Relaxed structures from a DFT study of an SnS-type monolayer of SnSe; at -1% biaxial strain

They can include metastable forms, forms that only their symmetry keeps from distorting, and reference structures, such as a clean host or a free molecule. Many lattices were held, and may come from another functional.

A free-standing sheet (2 Se and 2 Sn atoms), relaxed in r2SCAN+rVV10:
4
Lattice="4.4365 0 0 0 4.134 0 0 0 17" pbc="T T F"
Se 1.114 0 6.784
Sn 2.654 2.067 7.68
Sn 4.404 0 9.32
Se 1.507 2.067 10.216

A free-standing sheet (2 Se and 2 Sn atoms), relaxed in r2SCAN:
4
Lattice="4.5625 0 0 0 4.1164 0 0 0 17" pbc="T T F"
Se 1.166 0 6.791
Sn 2.71 2.058 7.706
Sn 4.548 0 9.294
Se 1.53 2.058 10.209

A free-standing sheet (2 Se and 2 Sn atoms), relaxed in PBEsol:
4
Lattice="4.194 0 0 0 4.1949 0 0 0 17" pbc="T T F"
Se 0.976 0 6.79
Sn 2.547 2.097 7.593
Sn 4.124 0 9.407
Se 1.502 2.097 10.21

A free-standing sheet (2 Se and 2 Sn atoms), relaxed in LDA:
4
Lattice="4.1554 0 0 0 4.1561 0 0 0 17" pbc="T T F"
Se 0.956 0 6.81
Sn 2.537 2.078 7.583
Sn 4.073 0 9.417
Se 1.498 2.078 10.19
